First-principles data

With ωB97M-V//ωB97X-D3(BJ), we obtain for the gas-phase reaction CoCp(CO) + Si(CH3)(OSiH3)3 → Co(Si(OSiH3)3)(CH3)Cp(CO) (second reactant: a molecular model of a methyl; surface modeled: a low-k organosilicate) (remark: not checked against measurements; another of the model's groups binds in the highest saddle, which may lie too low) a ΔH‡ (298 K, singlet path, vs. separated reactants) of 58.0 kJ mol⁻¹.